DFT results

transition-state theory on rev-vdW-DF2//r2SCAN+rVV10 gives the reaction Mo(cht)(CO)3 → Mo(cht)(CO)2* + CO* (Mo(cht)(CO)3 = tricarbonyl(cycloheptatriene)molybdenum) at a full inhibitor layer of trimethoxy(propyl)silane (bound by Si(nPr)(OMe)3 → SiC5H13O2* + CH3O*; 1.7 per nm²) on bare TiN(100) slab (supercell area 1.78 nm², p_gas = 10 Pa) (remark: not checked against measurements; the product can fall back, so it assumes a further step that takes 1 s; the top may be a constrained point on the way into the layer; with estimated vibrations) a log₁₀ of the net reaction rate per surface site (s⁻¹) at 150 °C, side reactions ignored of -18.6, a log₁₀ of the net reaction rate per surface site (s⁻¹) at 250 °C, side reactions ignored of -18.0 and a log₁₀ of the net reaction rate per surface site (s⁻¹) at 350 °C, side reactions ignored of -17.5.
transition-state theory on r2SCAN+rVV10 predicts that the reaction O-H* + HfCpCl3 → O-HfCl3* + CpH (HfCpCl3 = trichloro(cyclopentadienyl)hafnium) at a full inhibitor layer of acetylacetone (enol) (bound by Hacac + OH* → C5H7O2* + H2O; 3.3 per nm²) on amorphous HfO2 with 6.7 OH per nm² (1.19 nm² cell, gas at 10 Pa) (remark: not checked against measurements; a surface atom is drawn up, over an unknown barrier; an unconfirmed saddle; one patch of a glass that a learned potential made; with estimated vibrations) has a log₁₀ of the net reaction rate per surface site (s⁻¹) at 150 °C, side reactions ignored of -21.4, a log₁₀ of the net reaction rate per surface site (s⁻¹) at 250 °C, side reactions ignored of -17.7 and a log₁₀ of the net reaction rate per surface site (s⁻¹) at 350 °C, side reactions ignored of -15.1.
transition-state theory on optB88-vdW//r2SCAN+rVV10 gives the reaction HfCp(OMe)3 → Hf(C5H5)(OMe)2* + OMe* (HfCp(OMe)3 = (cyclopentadienyl)trimethoxohafnium) at a full inhibitor layer of acetic acid (bound by AcOH → C2H3O2* + ½ H2; 6.7 per nm²) on Cu (111), bare (supercell area 1.48 nm², p_gas = 10 Pa) (remark: not checked against measurements; an unconfirmed saddle; the inhibitors move aside, over an unknown barrier; with estimated vibrations) a log₁₀ of the net reaction rate per surface site (s⁻¹) at 150 °C, side reactions ignored of -22.7, a log₁₀ of the net reaction rate per surface site (s⁻¹) at 250 °C, side reactions ignored of -19.1 and a log₁₀ of the net reaction rate per surface site (s⁻¹) at 350 °C, side reactions ignored of -17.0.
transition-state theory on rev-vdW-DF2//r2SCAN+rVV10 gives the reaction [C4H9S]* + Ru(EtCp)2 → EtCp* + [C4H9S]Ru(EtCp) (Ru(EtCp)2 = bis(ethylcyclopentadienyl)ruthenium) at a full inhibitor layer of butanethiol (bound by BuSH → C4H9S* + ½ H2; 5.3 per nm²), less one molecule per cell, on W(110) surface covered by half a monolayer of oxygen on triply coordinated sites in a (2×1) pattern (supercell area 1.70 nm², p_gas = 10 Pa) (remark: not checked against measurements; a lower path may exist; from a constrained structure, not a true saddle; the final products' energy is unknown; the reference layer relaxed to a lower form; with estimated vibrations) a log₁₀ of the net reaction rate per surface site (s⁻¹) at 150 °C, side reactions ignored of -51.6, a log₁₀ of the net reaction rate per surface site (s⁻¹) at 250 °C, side reactions ignored of -41.9 and a log₁₀ of the net reaction rate per surface site (s⁻¹) at 350 °C, side reactions ignored of -35.3.
transition-state theory on rev-vdW-DF2//r2SCAN+rVV10 predicts that the reaction Al(iBu)3 → Al(iBu)2* + iBu* (Al(iBu)3 = triisobutylaluminium) at a full inhibitor layer of aniline (bound by aniline → C6H6N* + ½ H2; 1.9 per nm²), less one molecule per cell, on Ru (0001), bare (supercell area 1.57 nm², p_gas = 10 Pa) (remark: not checked against measurements; from a constrained structure, not a true saddle; the product can fall back, so it assumes a further step that takes 1 s; with estimated vibrations) has a log₁₀ of the net reaction rate per surface site (s⁻¹) at 150 °C, side reactions ignored of 4.3, a log₁₀ of the net reaction rate per surface site (s⁻¹) at 250 °C, side reactions ignored of 4.1 and a log₁₀ of the net reaction rate per surface site (s⁻¹) at 350 °C, side reactions ignored of 3.8.
transition-state theory on ωB97M-V//r2SCAN+rVV10 gives the reaction Ru(PhEt)(Et-chd) → Ru(PhEt)* + Et-chd (Ru(PhEt)(Et-chd) = (1-ethyl-1,4-cyclohexadiene)(ethylbenzene)ruthenium) at a full inhibitor layer of (dimethylamino)trimethylsilane (bound by SiMe3(NMe2) + H* → SiC3H9* + C2H7N; 0.7 per nm²) on model SiOCH: methylated a-SiO2, 2.8 Si-CH3 nm⁻², 1.4 OH nm⁻² (supercell area 1.45 nm², p_gas = 10 Pa) (remark: not checked against measurements; crowded by its periodic images; no saddle was found; one patch of a glass that a learned potential made; the products lie above the transition state; the slab may have a lower form; with estimated vibrations) a log₁₀ of the net reaction rate per surface site (s⁻¹) at 150 °C, side reactions ignored of -31.9, a log₁₀ of the net reaction rate per surface site (s⁻¹) at 250 °C, side reactions ignored of -25.0 and a log₁₀ of the net reaction rate per surface site (s⁻¹) at 350 °C, side reactions ignored of -20.3.
transition-state theory on ωB97M-V//r2SCAN+rVV10 gives the reaction O-H* + InMe3 → O-InMe2* + CH4 (InMe3 = trimethylindium) at a full inhibitor layer of aniline (bound by aniline + OH* → C6H6N* + H2O; 4.5 per nm²), less one molecule per cell, on a-Al2O3 slab with 7.2 surface OH per nm² (supercell area 1.11 nm², p_gas = 10 Pa) (remark: not checked against measurements; one patch of a glass that a learned potential made; the slab has a lower form; with estimated vibrations) a log₁₀ of the net reaction rate per surface site (s⁻¹) at 150 °C, side reactions ignored of -5.8, a log₁₀ of the net reaction rate per surface site (s⁻¹) at 250 °C, side reactions ignored of -5.3 and a log₁₀ of the net reaction rate per surface site (s⁻¹) at 350 °C, side reactions ignored of -5.0.
transition-state theory on rev-vdW-DF2//r2SCAN+rVV10 predicts that the reaction O-H* + MoO2Cl2 → O-MoO2Cl* + HCl at a full inhibitor layer of trimethoxy(propyl)silane (bound by Si(nPr)(OMe)3 + H* → SiC5H13O2* + CH4O; 2.0 per nm²) on amorphous WO3 with 4.1 OH/nm² (model of the native oxide on W) (supercell area 1.46 nm², p_gas = 10 Pa) (remark: not checked against measurements; a product has no bond to the surface, and might desorb; a surface atom is drawn up, over an unknown barrier; from a constrained structure, not a true saddle; one patch of a glass that a learned potential made; the separated products may be too high; with estimated vibrations) has a log₁₀ of the net reaction rate per surface site (s⁻¹) at 250 °C, side reactions ignored of -7.3, a log₁₀ of the net reaction rate per surface site (s⁻¹) at 400 °C, side reactions ignored of -5.9 and a log₁₀ of the net reaction rate per surface site (s⁻¹) at 550 °C, side reactions ignored of -4.9.
transition-state theory on optB88-vdW//r2SCAN+rVV10 predicts that the reaction Hf(NMe2)4 → C8H23HfN4* + H* (by C-H scission; Hf(NMe2)4 = tetrakis(dimethylamido)hafnium) at a full inhibitor layer of butanethiol (bound by BuSH → C4H9S* + ½ H2; 7.0 per nm²), less one molecule per cell, on Rh (111), bare (supercell area 0.99 nm², p_gas = 10 Pa) (remark: not checked against measurements; a surface atom is drawn up, over an unknown barrier; from a constrained structure, not a true saddle; its electronic state is in doubt; r2SCAN+rVV10's magnetism here may be an artefact; the final products' energy is unknown; the reference layer relaxed to a lower form; with estimated vibrations) has a log₁₀ of the net reaction rate per surface site (s⁻¹) at 150 °C, side reactions ignored of -45.2, a log₁₀ of the net reaction rate per surface site (s⁻¹) at 250 °C, side reactions ignored of -37.9 and a log₁₀ of the net reaction rate per surface site (s⁻¹) at 350 °C, side reactions ignored of -32.9.
transition-state theory on HSE06-D3(BJ)//r2SCAN+rVV10 predicts that the reaction Hf(MeCp)2Me2 → C14H19Hf* + H* (by C-H scission; Hf(MeCp)2Me2 = dimethylbis(methylcyclopentadienyl)hafnium) on amorphous MoO3 with an OH density of 4.1 nm⁻², as a model of native Mo oxide (supercell area 1.46 nm², p_gas = 10 Pa) (remark: r2SCAN+rVV10 missed its lab check on sticking probabilities; a higher saddle may lie on the way; an unconfirmed saddle; an upper limit; one patch of a glass that a learned potential made; other bonds change too; with estimated vibrations) has a log₁₀ of the net reaction rate per surface site (s⁻¹) at 150 °C, side reactions ignored of -8.6, a log₁₀ of the net reaction rate per surface site (s⁻¹) at 250 °C, side reactions ignored of -7.3, a log₁₀ of the net reaction rate per surface site (s⁻¹) at 350 °C, side reactions ignored of -6.4 and a log₁₀ of the net reaction rate per surface site (s⁻¹) at 450 °C, side reactions ignored of -5.7.
transition-state theory on r2SCAN+rVV10 predicts that the reaction Hf(MeCp)2Me2 → Hf(MeCp)2Me* + Me* (Hf(MeCp)2Me2 = dimethylbis(methylcyclopentadienyl)hafnium) on Mo (110), bare (supercell area 1.12 nm², p_gas = 10 Pa) (remark: this method missed its lab check on sticking probabilities; crowded by its periodic images; from a constrained structure, not a true saddle; other bonds change too; the adsorbed molecule has a nearly broken bond; the product can fall back, so it assumes a further step that takes 1 s; with estimated vibrations) has a log₁₀ of the net reaction rate per surface site (s⁻¹) at 150 °C, side reactions ignored of 1.7, a log₁₀ of the net reaction rate per surface site (s⁻¹) at 250 °C, side reactions ignored of 3.4, a log₁₀ of the net reaction rate per surface site (s⁻¹) at 350 °C, side reactions ignored of 3.1 and a log₁₀ of the net reaction rate per surface site (s⁻¹) at 450 °C, side reactions ignored of 2.7.
transition-state theory on optB88-vdW//r2SCAN+rVV10 predicts that the reaction MoCl5 → MoCl4* + Cl* at a full inhibitor layer of butylphosphonic acid (bound by BuPO3H2 → PC4H10O3* + ½ H2; 5.2 per nm²) on bare cubic TaN(100), distorted (1.54 nm² cell, gas at 10 Pa) (remark: not checked against measurements; a structure isn't fully relaxed; each molecule is taken to wait as the bound ion; from a constrained structure, not a true saddle; its electronic state is in doubt; the adsorbed precursor is ionized, so this holds only at about one per cell; the final products' energy is unknown; the ideal slab's distortion is peculiar to this cell; with estimated vibrations) has a log₁₀ of the net reaction rate per surface site (s⁻¹) at 250 °C, side reactions ignored of -44.8, a log₁₀ of the net reaction rate per surface site (s⁻¹) at 400 °C, side reactions ignored of -32.5 and a log₁₀ of the net reaction rate per surface site (s⁻¹) at 550 °C, side reactions ignored of -26.1.